Ni2Pd2Hf3P4 (Pm) by r²SCAN -> average distance from the Hf site to its first coordination shell 2.901 angstrom
Hf5Se3S (Cm) by r²SCAN -> average distance from the Hf site to its first coordination shell 2.843 angstrom
Hf2CoAl4 (Cm), on the lattice of Ti2CoAl4 by r²SCAN (remark: doubtful: the result may have an error that comes from the set-up or the analysis) -> average distance from the Hf site to its first coordination shell 2.862 angstrom
Hf4Te5S (C2/m) by r²SCAN (remark: doubtful: the result may have an error that comes from the set-up or the analysis) -> average distance from the Hf site to its first coordination shell 2.763 angstrom
IrHf5 (C2/m) by r²SCAN -> average distance from the Hf site to its first coordination shell 3.195 angstrom